First-principles data

compound & case & method & remark & nuclear quadrupole interaction constant C_Q(¹¹⁵In) [MHz] \\
\hline
a-InGaZnO₄ (cooling rate 270 K/ps) & In atom (bonded to 6 O; 3.90 Å from the defect) at interstitial H (charge -1; as H on metal; nearest metals Ga at 1.7 Å, Zn at 1.8 Å, Zn at 2.6 Å, In at 3.0 Å and Ga at 3.1 Å) & LAK on r²SCAN geometries & such values missed their lab check, which had only other elements; a learned potential made the glass; usually not the lowest form at this charge & 191 \\